Simulation summary

When LaAlGe (lanthanum aluminum germanide) (I4₁md, tetragonal) is calculated with TPSS (remark: doubtful), the average DOS within approximately ±0.2 eV of the Fermi level is 0.198 states/eV per atom.